compound; system; functional; remark; work of separation for cleavage within the Cu, with its interfacial layer left attached [J/m2]
coincidence interface of Cu(111) with β-Si3N4(0001); surface cell ratio 9:1, misorientation 0°, ε1 = -0.3% and ε2 = -0.3% in Si3N4; r2SCAN meta-GGA; "not checked against measurements; an idealized interface"; 2.68
coincidence interface of Cu(111) with Si-terminated 3C-SiC(111); surface cell ratio 13:9, misorientation 13.9°, ε1 = -1.4% and ε2 = -1.4% in SiC; DFT (PBEsol); "not checked against measurements; an idealized interface"; 3.07